Simulation summary

dissociation of adsorbed BH₃ into adsorbed BH₂ and H on Ni(111) | harmonic transition-state theory on RPBE//rev-vdW-DF2 | log10 of the forward rate constant in s⁻¹ (200 °C): 11.9 | log10 of the forward rate constant in s⁻¹ (300 °C): 12.2 | log10 of the forward rate constant in s⁻¹ (400 °C): 12.5 | log10 of the backward rate constant in s⁻¹ (300 °C, per site at unit coverages): 10.7 | log10 of the reaction probability per collision from the gas (300 °C): 0.0
α-beryllium monoxide, N substituting for O (N_O), neutral, 1 unpaired electron, 1e20 defects/cm³ | r²SCAN + T-matrix and Boltzmann transport (remark: this method missed its lab check; leaves out scattering by the defect's spin or reorientation) | mean phonon-defect scattering rate from the mass change alone (3 THz): 0.0023 ns⁻¹ | mean phonon-defect scattering rate from the mass change alone (4 THz): 0.0073 ns⁻¹ | mean phonon-defect scattering rate from the mass change alone (6 THz): 0.039 ns⁻¹ | mean phonon-defect scattering rate from the mass change alone (8 THz): 0.14 ns⁻¹ | mean phonon-defect scattering rate from the mass change alone (12 THz): 1.2 ns⁻¹ | mean phonon-defect scattering rate from the mass change alone (16 THz): 1.8 ns⁻¹